Calculations on the reaction Ge-Se + H2O → Ge-OH + H-Se of one molecule with one Ge-Se bond in GeSe2 in the amorphous state (at one 2.4 Å bond picked as typical, with the attacked Ge bonded to 4 Se, and the leaving Se to 2 Ge at an angle of 101° to the bond, before the molecule comes) with r²SCAN+rVV10 (remark: a learned potential made the glass) yield an attacked-Ge Bader charge of 0.99 e and a leaving Se Bader charge of -0.55 e.